{"formula": "AsNbO4", "sg": "P-1", "case": "nanosheet, N = 2 layers", "xc": "HSE06+D3", "calculated band gap [eV]": 4.13}